Computed values

At the SCAN0 level, the neutral hydrogen interstitial (Hᵢ) in 2H-Se₂V (periodic cell with 24 atoms) shows a net spin magnetic moment per cell of 7 μB and a largest single-site spin moment (m_max) of 1.417 μB.